* monoclinic Ca$_2$SiO$_4$ (P2$_1$/c): r²SCAN density 3.31 g/cm³, energy above competing phases 20 meV/atom, cohesive energy 6.19 eV/atom; vs expt.: Ca2SiO4 (phase not stated): density 2.97 g/cm³ (293 K, approximate)
* rhombohedral Ta$_2$VB$_6$ (R-3m): r²SCAN density 10.01 g/cm³, cohesive energy 7.12 eV/atom, states at Fermi level 0.279 per eV per atom